{"formula": "cubic BAs", "case": "nearest-neighbor V_B–Si_As pair, most stable configuration of each charge state", "xc": "DD-r2SCAN", "remark": "not checked against measurements", "relaxation volume in charge state -2 with the Fermi level at the valence band maximum [Å³]": -4.3, "relaxation volume at charge -2, Fermi level at the bottom of the conduction band [Å³]": -2.2, "gradient of formation energy against tensile biaxial strain, (001) plane, charge -2, p-type limit (E_F at VBM) [meV/%]": 59, "strain derivative of the defect formation energy for uniaxial stress along [110] (tensile strain positive), charge state -2, E_F at the VBM, minimum over defect orientations [meV/%]": -37, "strain coefficient of the formation energy (tension positive) for uniaxial loading along [110] with free lateral relaxation, most positive over orientations, charge -2, Fermi level at E_V [meV/%]": 95}
{"formula": "unimolecular gas-phase decomposition of SbCl2(NiPr2) to SbCl2 + NiPr2", "xc": "ωB97M-V//ωB97X-D3(BJ)", "remark": "not checked against measurements", "0 K bond dissociation energy [eV]": 2.40}